## polar orthorhombic (Pca21) Hf0.5Zr0.5O2 with Al on 6.25% of the cation sites, compensating vacancies on 1.56% of the O sites and uncompensated vacancies on 1.56% of the O sites, stress-free, one quasi-random Hf15Zr15Al2O62 cell, single domain, axis 1 the long one and 3 along the polarization as counted from fluorite
DFT-PBEsol results
remark: not checked against measurements
elastic stiffness constant C$_{11}$: 327 GPa
elastic stiffness constant C$_{22}$: 371 GPa
elastic stiffness constant C$_{33}$: 368 GPa
elastic stiffness constant C$_{23}$: 127 GPa
elastic stiffness constant C$_{13}$: 101 GPa
elastic stiffness constant C$_{12}$: 134 GPa